{"formula": "BiMnO(AsO4)", "sg": "P-1", "xc": "r2SCAN+U", "B0 [GPa]": 61}
{"formula": "Pb8Ti8O23", "sg": "Pmm2", "xc": "r²SCAN", "B0 [GPa]": 63}
{"formula": "NaCu4As2", "sg": "R-3m", "xc": "r2SCAN+rVV10", "B0 [GPa]": 66}
{"formula": "NbSe4", "sg": "P-1", "xc": "r2SCAN+rVV10", "B0 [GPa]": 25}
{"formula": "InSnO3", "sg": "P-31m", "xc": "r²SCAN", "B0 [GPa]": 99}
{"formula": "ordered CuIn0.5Al0.5Se2", "sg": "I-4", "xc": "r²SCAN", "B0 [GPa]": 66}
{"formula": "YTi2Fe9", "sg": "P4/mbm", "xc": "r²SCAN", "B0 [GPa]": 133}
{"formula": "Ni4GaGe3", "sg": "Pmc21", "xc": "r2SCAN+rVV10", "B0 [GPa]": 156}